DFT results

Q: What does HSE06 hybrid DFT give for an H interstitial near the HfO2/GaN(0001) interface (1.3 Å into amorphous HfO2 from interface 1, Ga face (0001) of GaN against HfO2, bonded to 1 O at charge +1 and to 2 Hf at charge -1) (remark: one site in one model)?
A: The total spin magnetization in charge state +1 is 0.00 μ_B, the shortest bond distance from the H atom, to a neighbouring O, charge state +1 is 1.017 Å and the intrinsic atomic orbital charge, H atom, q = +1 is 0.38 e.

Q: What does r2SCAN meta-GGA give for ordered Li-for-Cu substitution (1 per 16 Cu sites) in Cu (space group Fm-3m) (charge-neutral Cu15Li supercell (Im-3m) under uniaxial tensile stress along [110])?
A: The lateral strain ε_lat parallel to [001] at 8.8% axial extension is -8.7 % and the lateral strain ε_lat parallel to [001] at 10% axial extension is -10.4 %.

Q: What does r2SCAN meta-GGA give for an yttrium atom occupying an aluminum lattice site adjacent to the oxygen self-interstitial (Y_Al–O_i) in alpha-Al2O3 (space group R-3c) (charge 0, C1 symmetry, local vibrational mode: the 2nd highest of 2, mainly a stretch of Al-O) (remark: may lie within the host's longitudinal optical band)?
A: The modal KE fraction (Al neighbour, 1.72 Å from defect O) is 0.24, the fraction of the mode's kinetic energy localized on the defect's O atom is 0.16, the fractional contribution to the mode kinetic energy from an O atom in the neighbourhood of the defect is 0.12 and the mode kinetic energy fraction on O at 1.42 Å from the defect's O is 0.05.

Task: estimate the ωB97M-V/SMD//B3LYP-D4 result for the hydrolysis of the Si-Si bond in SiH(SiH3)2-SiH3 (a cluster model of silicon) in aqueous solution (1 extra explicit H2O, pure water, direct path, no adduct) (remark: this method missed its lab check; the change with temperature is unreliable; a structure keeps a stray imaginary mode).
Answer: ΔG‡ at 80 °C (maximum rise in G from the reactants or any prior minimum) 170.5 kJ/mol, log10 of the pseudo-first-order Eyring rate constant per bond in s⁻¹ at 80 °C in pure water -12.4, ΔG‡ at 160 °C (maximum rise in G from the reactants or any prior minimum) 181.5 kJ/mol and log10 of the pseudo-first-order Eyring rate constant per bond in s⁻¹ at 160 °C in pure water -8.9

Q: What does RPBE//r2SCAN+rVV10 give for the etch step (*N)2Si(OH)2 + H2O(g) + H2O(g) → (*N)Si(OH)3 + *NH + H2O(g) (H2O breaking the Si-N back bond, with a second H2O as the proton's relay; once the site has reacted with 1 H2O; the site also has a dative bond to *NH2) on β-Si3N4(0001) with a mixed termination of 6.0 OH nm⁻² and 6.0 NH nm⁻² (1.50 nm² surface cell) (remark: not checked against measurements; the surface is metastable, as it has a lower form)?
A: The E_coads (both molecules before reaction, negative when bound) is -0.50 eV.

Q: What does rev-vdW-DF2 give for the reaction Ir(cod)(Cp)* → Ir(cyclo[CCH2CH2CHCHCH2CH2CH])(Cp)* + H* on Ir(211) precovered with 7.7 NH per nm² (1.82 nm² cell, cod: 1,5-cyclooctadiene)?
A: The carbon-hydrogen distance in the activated complex (bond being broken) is 1.51 Å, the magnitude of the imaginary frequency at the transition state in the rigid-slab approximation is 882 cm^-1, the net QTAIM charge on the adsorbate in the transition state is -0.03 e and the ZPVE correction to the forward barrier height is -0.18 eV.

Task: estimate the r2SCAN ΔSCF on r2SCAN+rVV10 geometries result for a Ni atom (in C3NiO3; bonded to 3 C, and to 3 Rh of the surface) of the adsorbed product of the step Ni(CO)4 → Ni(CO)3* + CO* on bare Rh(111) (coverage 1.01 per nm²) (remark: its lab check passed, but had no case like this; its calibration, in a metal, may not carry over; the product may have lower forms; less sure for a transition metal in a compound).
Answer: BE(Ni 2p3/2) relative to the Fermi edge with single-line experimental calibration 853.04 eV

Task: estimate the TASK result for an O vacancy near the interface of HfO2/SiO2 on Si(001) (3.6 Å into the amorphous HfO2 from interface 3, the second interface of SiO2 with HfO2, at a site bonded to 3 Hf) (remark: one site in one model; not converged with the cell's size; a lower structure may be missing; the same calculation in HSE06 missed its lab check).
Answer: disproportionation energy U_eff for 2 D^q → D^(q+1) + D^(q−1), q = +1 -0.21 eV

Q: What does PBEsol ΔSCF on HSE06 geometries give for an Al atom (bonded to 3 O at 1.73 to 1.88 Å and 1 Al at 2.81 Å; 1.5 Å from the defect's centre; 3.4 Å into the amorphous Al2O3 from the interface) at an O vacancy (charge 0; 4.3 Å into the amorphous Al2O3 from the interface) in a stack of Al2O3 film on the Si(001) substrate (remark: atoms' shifts narrowly missed their lab check; one small model of the interface; the frozen core made Al's shifts 12% off in test molecules)?
A: The Al 2p BE shift (reference: mean peak position inside the amorphous Al2O3, defect absent) is -1.31 eV, the Al 2p initial-state shift with respect to the average binding energy in the interior of the amorphous Al2O3 without the defect is -0.64 eV and the screening contribution to the Al 2p binding-energy shift with respect to the average inside the a-Al2O3 without the defect is -0.67 eV.

Task: estimate the r2SCAN meta-GGA result for orthorhombic Pca21 ZrO2 in which Al atoms clustered next to one another take 12.5% of the metal sites and 3.12% of the O atoms are removed to balance the charge (zero stress, Zr28Al4O62 supercell, single domain, axis 1 ∥ long axis, axis 3 ∥ P (fluorite reference)) (remark: not checked against measurements; uncertain, as one strain is very soft).
Answer: d33 -6.2 pm/V, d31 -5.9 pm/V, d32 -6.8 pm/V, d15 -2.9 pm/V and d24 8.1 pm/V

Task: estimate the RPBE at r2SCAN's lattice result for a nitrogen atom occupying an oxygen lattice site adjacent to a zinc atom occupying a tin lattice site (N_O–Zn_Sn) in rutile SnO2 (charge +2, C1 symmetry, local vibrational mode: the highest of 2 found about its light atoms) (remark: its lab check passed, but had no case like this).
Answer: harmonic frequency 993 cm^-1

Q: What does HSE06 hybrid DFT give for a silicon atom occupying a hafnium lattice site adjacent to a tantalum atom occupying a hafnium lattice site (Si_Hf–Ta_Hf) in orthorhombic HfO2 (space group Pca21) (charge -2, spin 1/2, about C1 symmetry, nucleus: Ta with 7 O at 1.99 to 2.34 Å, part of the defect and with the most spin) (remark: transition-metal guests' couplings missed their lab check; much of the isotropic part may be the PAW potential's error; the PAW potential made test molecules' isotropic parts too large; the electron may be partly the host's own; the orbital term is left out, and may be large; the isotropic part lacks core polarization; in a test radical the isotropic part was over 25% off the all-electron value)?
A: The isotropic hyperfine interaction parameter for tantalum-181 is -483 MHz.